{"formula": "Sr4PdCuZn2", "sg": "P-6", "xc": "DFT (r2SCAN)", "remark": "doubtful", "density of states N(E) averaged over approximately EF ± 0.4 eV [states/eV per atom]": 0.690, "relative energy E_rel (reference: P-6m2 ordering) [meV/atom]": 0.585}